Simulation summary

HfAg2Cl6 in P-31m, No. 162, freestanding sheet, layer count 3 / r2SCAN+rVV10 / conduction band minimum below the vacuum level: 4.11 eV
anti-Ruddlesden-Popper Na4OI2(100) surface, d_slab = 6.9 Å / DFT (r2SCAN) / conduction band minimum below the vacuum level: 2.05 eV
In3NAsSb in Cm, (010) surface, 4.1 Å film / DFT (r2SCAN) / conduction band minimum below the vacuum level: 3.51 eV
SrGeTeO6(11-20) surface in P312, No. 149, d_slab = 10.2 Å / DFT-PBEsol / conduction band minimum below the vacuum level: 5.18 eV
HgCd4SeTe4(010) surface in Cm, No. 8, d_slab = 4.5 Å / DFT (r2SCAN) / conduction band minimum below the vacuum level: 3.43 eV
ZnBeS2(010) surface in Cm, No. 8, d_slab = 7.2 Å / BEEF-vdW / conduction band minimum below the vacuum level: 3.22 eV
ordered Cd0.2Zn0.8S(100) surface in Imm2, No. 44, d_slab = 7.7 Å / hybrid DFT (HSE06) / conduction band minimum below the vacuum level: 3.41 eV
GaInS3 in Cmc21, No. 36, freestanding sheet, layer count 2 / HSE06+D3(BJ) / conduction band minimum below the vacuum level: 4.40 eV
SnCa2Te3(11-20) surface in P-3m1, No. 164, d_slab = 8.9 Å / hybrid DFT (HSE06) / conduction band minimum below the vacuum level: 2.82 eV
Sn4TiS5Se5, freestanding sheet / DFT (r2SCAN) (remark: doubtful) / conduction band minimum below the vacuum level: 5.72 eV
AlHg2KS4(100) surface in I222, No. 23, d_slab = 12.8 Å / DFT (LDA) / conduction band minimum below the vacuum level: 4.22 eV
AlYMgGe2(11-20) surface in P3m1, No. 156, d_slab = 8.5 Å / MVS / conduction band minimum below the vacuum level: 3.56 eV